Computed values

## vapor-phase conversion of AlH(CH₃)₂ and CH₃ into AlH(CH₂)(CH₃) and CH₄ by an abstraction mechanism
transition-state theory with Eckart tunneling on ωB97M-V//ωB97X-D3(BJ) results
log10 of the reaction probability per collision (100 °C, high-pressure limit): -9.6
log10 of the reaction probability per collision (200 °C, high-pressure limit): -8.5
log10 of the reaction probability per collision (300 °C, high-pressure limit): -7.7
log10 of the reaction probability per collision (400 °C, high-pressure limit): -7.1